{"formula": "WC-type MoC", "xc": "DFT (PBEsol)", "cell volume per atom [Å3/atom]": 10.2}
{"formula": "half-Heusler HfPtGe", "xc": "PW91", "electron effective mass [m0]": 0.25}
{"formula": "GeHf3C3Sn", "sg": "P3m1", "xc": "WC", "density of states N(E) averaged over approximately E_F ± 0.2 eV [states/eV per atom]": 0.278}
{"formula": "2H-SiC", "sg": "P63mc", "case": "from an initial WZ structure", "observed": "SiC (phase not stated): formation enthalpy -65.3 kJ/mol (298 K)", "xc": "DFT (LDA)", "formation energy from the elements [eV/atom]": -0.25}
{"formula": "cubic perovskite BaMoO3", "sg": "Pm-3m", "case": "+3% biaxial strain in the (110) plane", "xc": "DFT (PBEsol)", "minimum optical phonon frequency ω_min at the Γ point (imaginary modes negative) [cm^-1]": 107.3}
{"formula": "MnP-type NiSi", "sg": "Pnma", "case": "-0.5% [010] uniaxial strain", "xc": "GFN1-xTB (tight binding)", "remark": "doubtful: it relaxed to a cell whose proportions differ from the given one's by over 8%", "total energy per atom referenced to zero strain [meV per atom]": -0.007, "uniaxial stress (+ tensile, − compressive) [GPa]": -0.217}
{"formula": "Hf2Co2Ga", "sg": "P4/mbm", "xc": "DFT (PBE)", "formation energy from the elements [eV/atom]": -0.43}
{"formula": "GaSb", "sg": "I-4m2", "case": "-2.25% strain along the [110] axis, no transverse cell relaxation", "xc": "DFT (PBEsol)", "mean nearest-neighbour distance [angstrom]": 2.805, "minimum first-shell distance around Sb [angstrom]": 2.805, "first-shell Sb bond distance (max.) [angstrom]": 3.069}
{"formula": "VWO5", "sg": "Cc", "xc": "vdW-DF", "cell volume per atom [Å3/atom]": 11.6}
{"formula": "La3FeAl2O9", "sg": "P-3m1", "case": "+5.4% shear, axes [1-100] and [11-20]", "xc": "DFT (PBE)", "remark": "doubtful", "largest atomic spin magnetic moment [Bohr magnetons]": 3.950, "total energy per atom referenced to zero strain [meV per atom]": 10.12}
{"formula": "w-BN", "xc": "DFT (r2SCAN)", "hole eff. mass (directional harmonic avg.) [m0]": 0.663}
{"formula": "HgClI", "sg": "P-4m2", "case": "+4.5% shear, axes [100] and [001]", "xc": "GW (G₀W₀@PBE)", "theoretical E_g (direct) [eV]": 1.492}